Simulation summary

missing O atom with 2 La in place of 2 of its Hf neighbours near the interface of monoclinic HfO₂(001) on amorphous SiO₂, m-HfO₂ side of interface 1, defect-interface separation 0.7 Å
functional: HISS
remark: one site in one model; a metastable level in HSE06; involves a charge at which the stack's own anions bond to each other; the same calculation in HSE06 missed its lab check
ε(+2/+1) − E_VBM (monoclinic HfO₂): 1.31 eV